First-principles data

- Ga₃AlO₆ [#8]: PBE electron effective mass 0.26 m_0
- NaSbTe₂ [#156]: PBEsol electron effective mass 0.16 m_0